Calculated properties

B11 TiAg was studied in DFT-PBEsol, where its C13 equals 102.7 GPa, its C33 equals 165.6 GPa, its C44 equals 65.04 GPa, its ν_H equals 0.337, its longitudinal sound velocity v_l (polycrystalline) equals 4.833 km/s and its transverse sound velocity v_t of the polycrystalline aggregate equals 2.398 km/s.
Within DFT-PBEsol, Al2PAs [R-3m] is found to have a C13 of 70.83 GPa, a C33 of 151.1 GPa, a C44 of 58.11 GPa, a ν_H of 0.286, a longitudinal sound velocity v_l (polycrystalline) of 6.481 km/s and a transverse sound velocity v_t of the polycrystalline aggregate of 3.548 km/s.
CoAs [P63/mmc] was studied in DFT-PBEsol, where its C13 equals 123.0 GPa, its C33 equals 328.8 GPa, its C44 equals 113.5 GPa, its ν_H equals 0.305, its longitudinal sound velocity v_l (polycrystalline) equals 5.938 km/s and its transverse sound velocity v_t of the polycrystalline aggregate equals 3.145 km/s.
Within DFT-PBE, TiSiC2 [No. 115] is found to have a C13 of 134.8 GPa, a C33 of 306.0 GPa, a C44 of 73.43 GPa, a ν_H of 0.315, a longitudinal sound velocity v_l (polycrystalline) of 9.098 km/s and a transverse sound velocity v_t of the polycrystalline aggregate of 4.730 km/s.
Within DFT (r2SCAN), NbRu2Ir [No. 123] is found to have a C13 of 238.3 GPa, a C33 of 428.7 GPa, a C44 of 221.8 GPa, a Drude plasma energy ħω_p averaged over directions of 7.342 eV, a basal-plane Drude plasma energy ħω_p of 7.284 eV and an unscreened plasma frequency along c of 7.457 eV.
In2AlP3 [I-4m2] was studied in DFT-PBEsol, where its C13 equals 57.31 GPa, its C33 equals 101.9 GPa, its C44 equals 47.16 GPa, its ν_H equals 0.289, its empirically estimated Vickers hardness equals 5.422 GPa and its longitudinal sound velocity v_l (polycrystalline) equals 5.433 km/s.
Within DFT (r2SCAN), AuCuIn2 [P-3m1] is found to have a C13 of 70.19 GPa, a C33 of 139.3 GPa, a C44 of 34.69 GPa, a Drude plasma energy ħω_p averaged over directions of 8.223 eV, a basal-plane Drude plasma energy ħω_p of 8.418 eV and an unscreened plasma frequency along c of 7.818 eV.
Within DFT-PBEsol, MgCN2 (magnesium cyanamide) [No. 166] ((0001) biaxial strain, ε = +1.2%) is found to have a C13 of 56.45 GPa, a C33 of 360.8 GPa, a C44 of 4.88 GPa, an energy relative to the unstrained structure of 1.451 meV per atom, a mean in-plane stress σ_∥ (positive = tensile) of 1.985 GPa and a ν_H of 0.371.
Within DFT-PBEsol, Li2CN2 (lithium carbodiimide) [No. 139] (-1% uniaxial strain parallel to [001]) is found to have a C13 of 45.64 GPa, a C33 of 133.9 GPa, a C44 of 5.29 GPa, an energy relative to the unstrained structure of 0.389 meV per atom, a uniaxial stress (tension positive) of -0.949 GPa and a ν_H of 0.376.
CaCN2 (calcium cyanamide) [No. 166] ((0001) biaxial strain, ε = +0.8%) was studied in DFT-PBEsol, where its C13 equals 54.00 GPa, its C33 equals 203.2 GPa, its C44 equals 6.97 GPa, its energy relative to the unstrained structure equals 0.504 meV per atom, its mean in-plane stress σ_∥ (positive = tensile) equals 0.864 GPa and its ν_H equals 0.374.
GaAlO3 [No. 160] ((0001) biaxial strain, ε = +1%) was studied in PBE+D3(BJ), where its C13 equals 106.6 GPa, its C33 equals 61.44 GPa, its C44 equals 59.41 GPa, its energy relative to the unstrained structure equals 1.655 meV per atom, its ν_H equals 0.332 and its longitudinal sound velocity v_l (polycrystalline) equals 5.466 km/s.
Within DFT-PBEsol, ScInN2 [No. 122] is found to have a C13 of 126.3 GPa, a C33 of 176.1 GPa, a C44 of 68.11 GPa, a ν_H of 0.359, a longitudinal sound velocity v_l (polycrystalline) of 6.163 km/s and a transverse sound velocity v_t of the polycrystalline aggregate of 2.889 km/s.